DFT results

| formula | space group | system | functional | remark | E_form [eV] |
|---|---|---|---|---|---|
| CoTi | Pm-3m | V(Ti)^{0} defect, after reconstruction, one Co atom transferred from its own sublattice to the Ti sublattice, pure titanium as the reference for the removed Ti | r2SCAN+rVV10 on rescaled r2SCAN geometries | not checked against measurements; run without spin, though r2SCAN and PBEsol would make the crystal ferromagnetic; the whole cell distorts around the lone vacancy, so it may depend much on the cell's size | 1.2 |